First-principles data

| Crystal | Space group | Case | Method | Remark | Result |
|---|---|---|---|---|---|
| InScYN3 | P2/m | neutral N self-interstitial (N(i)), 24-atom simulation cell | HSE06 | - | theoretical widest gap near the Fermi level 0.998 eV; theoretical gap between filled and empty levels 0.000 eV |
| MnGa4 | Im-3m | Pt substituting for Mn, 1 in 8 | r²SCAN | doubtful | substitution energy 0.48 eV |
| Sr3B2O6 | R-3c | Ga dopant on a B site (GaB), 1 in every 8 substituted | vdW-DF3-opt1 | doubtful: it includes the strain energy of another functional's geometry | substitution energy 3.34 eV |
| PdTa5 | P4/mmm | (1 1 0) face, 9.3 Å slab | r²SCAN | - | surface energy 2.51 J/m2 |
| Au3AgPd4Pt | Imm2 | - | r²SCAN | - | density of states within about 0.4 eV of the Fermi level 0.762 states/eV per atom; energy of mixing from PtPd4Ag4 and PtPd4Au4 in the I4/mmm structure -8.647 meV/atom |
| LiNaCs2Se2 | P-4m2 | - | PET-OMat-S+D3(BJ) (machine-learned potential) | - | shear modulus (Hill average) 11.00 GPa; Young's modulus (Hill average) 28.08 GPa; elastic constant C11 35.26 GPa; elastic constant C12 13.67 GPa; elastic constant C13 15.01 GPa; elastic constant C33 30.58 GPa |
| MgP4 | P-1 | Te dopant on a P site (TeP) (4-fold site), 1 in every 24 substituted | PBEsol | - | substitution energy 1.02 eV |
| Ga2ZnNi9 | P4/mmm | neutral Ni vacancy defect (VNi) (site 3 of 4), 48-atom cell, μi = μi(pure element) | PBEsol | - | defect formation energy 1.40 eV |